Computed values

Crystal  Symmetry  Method  Average volume per atom [Å³ per atom]
mu-Nb6Fe7  R-3m  SevenNet-0 (machine-learned potential)  14.2